DFT results

HSE06 run on CoSCl (C2/m), on the lattice of VSCl finished: calculated energy gap = 2.71 eV
PBEsol run on ScPt2Ga7 (I4/mmm), +2.4% biaxial strain in the (110) plane finished: V/N = 17.4 Å³ per atom
PBEsol+SOC run on ScMnAu2 (P4/mmm) (remark: not the ground state) finished: total magnetic moment per atom = 0.91 μB per atom
r2SCAN run on Ba3MnO4 (R-3c) finished: total magnetic moment per atom = 0.38 μB per atom
r²SCAN+D3(BJ) run on antimony pentachloride (P21/c), at 3 GPa finished: wavenumber of the lowest-lying optical phonon at the Brillouin zone centre (negative if imaginary) = 37.02 cm-1
LDA run on silver indium selenide (P3m1) finished: wavenumber of the lowest-lying optical phonon at the Brillouin zone centre (negative if imaginary) = 26.94 cm-1
MS1 run on Ca2ZrO4 (I4/mmm) finished: calculated energy gap = 3.56 eV
PBEsol run on AgCuZnSiS4 (I-4) finished: calculated E_g^dir = 1.110 eV
PBEsol run on sodium nickel oxide (P2/c) finished: E_form = -1.20 eV/atom
r²SCAN-L run on Cr3MnSe8 (R-3m), -4.5% biaxial strain in the (0001) plane finished: calculated energy gap = 0.00 eV
PBEsol run on LiTePSe (R3m) finished: V/N = 25.7 Å³ per atom
LDA run on LiCrS2 (P-3m1) (remark: not the ground state) finished: total magnetic moment per atom = 0.75 μB per atom